formula  case  theory  remark  polar displacement of the metals along the metal-oxygen chain axis [Å]
monolayer of NbOCl₂ isostructural with NbOI₂  under +2% biaxial strain, relaxed from a polar initial structure  r²SCAN  the same calculation in r2SCAN+rVV10 missed its lab check  0.193